Calculated properties

PBEsol on HSE06 geometries predicts that the osmium interstitial (Os_i) in diamond cubic elemental silicon (charge -1, spin 1/2, about D2d symmetry, nucleus: Os with 10 Si at 2.46 to 2.71 Å, part of the defect and with the most spin) (remark: transition-metal guests' couplings missed their lab check; the orbital term is left out, and may be large; the isotropic part lacks core polarization) has an axial ¹⁸⁹Os hyperfine coupling b (A∥ = a + 2b) of -20.6 MHz.